Calculated properties

Task: estimate the PBEsol result for an uncharged 180° domain wall in an SnS-type monolayer of GeSe (at +4% strain along the armchair axis with the other axis held, started between two rows, two walls per 10 cells) (remark: not checked against measurements; the wall may be at a saddle, and functionals differ widely).
Answer: wall energy (negative if stripes are preferred) 62.28 meV/Å, wall width (from the steepest gradient between rows) 6.2 Å and peak polar displacement between the walls as a share of the uniform layer's 0.98

Task: estimate the LDA result for an uncharged 180-degree domain wall in monolayer SnGeSe2 with the SnS structure (Sn and Se below, Ge and Se above) (started on a row with a lower metal, two walls per 10 cells) (remark: not checked against measurements; the wall may be at a saddle, and functionals differ widely).
Answer: wall energy (negative if stripes are preferred) 28.48 meV/Å, wall width (from the steepest gradient between rows) 6.9 Å and peak polar displacement between the walls as a share of the uniform layer's 0.98

Task: estimate the LDA result for an uncharged 180° domain wall in an SnS-type monolayer of PbSnS2 (Sn and S above, Pb and S below) (started on a row with a lower metal, two walls per 10 cells) (remark: not checked against measurements; the walls overlap; the wall may be at a saddle, and functionals differ widely).
Answer: wall energy (negative if stripes are preferred) 1.61 meV/Å and peak polar displacement between the walls as a share of the uniform layer's 0.32